Calculated properties

Task: estimate the r2SCAN+U result for the (110) surface of Mn2As2O7 (C2/m) (ending in 2 O over Mn).
Answer: tensile surface stress averaged over directions 1.9 N/m

Q: What does r2SCAN give for a random solid solution of Cr₀.₇₅Zr₀.₂₅N (Fm3̄m, No. 225)?
A: The mean sizes of spin moments in atomic spheres (Cr) is 2.41 μB and the mean sizes of spin moments in atomic spheres (Zr) is 0.07 μB.